[r2SCAN] Zr2N [P42/mnm]: compression modulus = 184 GPa
[r2SCAN] Nb6NiIr [Pm-3]: compression modulus = 213 GPa
[r2SCAN] Heusler ScAu2In: compression modulus = 117 GPa
[r2SCAN] TiMnRu2 [Fm-3m]: compression modulus = 213 GPa
[r2SCAN+rVV10] CdInSbTe [R3m]: compression modulus = 44 GPa
[r2SCAN] CrPt9Sb2 [P4/mmm]: compression modulus = 210 GPa
[r2SCAN] ZnSc6S5 [C2/m]: compression modulus = 95 GPa
[r2SCAN] HfIr2Zn [P4/mmm]: compression modulus = 229 GPa
[r2SCAN] MgInAlS4 [Imma]: compression modulus = 83 GPa
[r2SCAN+rVV10] stage-2 LiC12: compression modulus = 168 GPa
[r2SCAN] Ti3NbFe4 [P4/mmm]: compression modulus = 111 GPa
[r2SCAN] Pd2InSe3 [P-3m1]: compression modulus = 56 GPa